Simulation summary

zinc blende AlN with O on 12.5% of the anion sites and compensating vacancies on 4.17% of the cation sites, stress-free, Al46N42O6 cell | PBEsol (remark: the same calculation in HSE06 missed its lab check) | calculated band gap (counting any defect levels): 2.18 eV
In-Ga-Zn oxide (amorphous, 1:3:2 metal atomic ratio), Ga atom (bonded to 3 O and 1 H; to 4 O without the defect; 1.74 Å from the defect) at an O vacancy holding two H (charge +2; as one H on metal and a hydroxyl; the missing O was bonded to 2 Ga and 1 Zn; nearest metals Ga at 1.9 Å, Ga at 2.0 Å, Zn at 2.9 Å, Ga at 3.3 Å and Ga at 3.3 Å) | r2SCAN (remark: such values missed their lab check; a learned potential made the glass) | ⁷¹Ga quadrupole coupling constant (C_Q): 25.2 MHz | η<sub>Q</sub>: 0.39
Br in place of one Si atom 1.4 Å below the Si-terminated MnP-type RhSi(011) surface, axes b < a < c | rev-vdW-DF2 (remark: this method missed its lab check on pure metals; metastable, as the impurity lies over 1 eV lower away from the site) | E<sub>sub</sub> (Br from HBr(g) − ½H<sub>2</sub>(g), Si to Si(s)): 2.90 eV
interstitial O in amorphous InGaZnO4, charge -1, with O bonded to Ga at 1.84 Å, Zn at 1.95 Å, Zn at 1.95 Å | r2SCAN (remark: a learned potential made the glass) | Bader charge q<sub>Bader</sub> of that O: -1.21 e